DFT results

formula & space group & system & method & result \\
\hline
LaGaO2 & P2_1 & - & r²SCAN & formation energy -2.70 eV/atom \\
HfTa2W4 & R-3m & - & r²SCAN & volume 17.9 Å³/atom \\
LiFeRh4Al6 & P-3m1 & double counting: fixed, bands: pbesol, kelvin: 600 & PBEsol+DMFT at 600 K with a fixed double counting & magnetic ions' share of the states at the poorer edge of the gap by DMFT, taken as 0 if there is no gap or a wide band sets it 0.00 % \\
Sb2SiTe4 & R-3m & - & rev-vdW-DF2 & formation energy -0.03 eV/atom \\
Cu4WSe5 & P-1 & - & r2SCAN+rVV10 & formation energy -0.28 eV/atom \\
SrZnSb3 & P4/nmm & - & r²SCAN & density 5.76 g/cm³; energy above competing phases 192 meV/atom; cohesive energy 2.54 eV/atom; states at Fermi level 0.43 per eV per atom \\
Pd3RhSe4 & P2/m & double counting: fixed, bands: pbesol, kelvin: 600 & PBEsol+DMFT at 600 K with a fixed double counting & magnetic ions' share of the states at the poorer edge of the gap by DMFT, taken as 0 if there is no gap or a wide band sets it 0.00 % \\
Zr3Fe2CoSn3 & P-62m & - & r²SCAN & density 8.24 g/cm³; energy above competing phases 132 meV/atom; cohesive energy 4.87 eV/atom; states at Fermi level 0.41 per eV per atom \\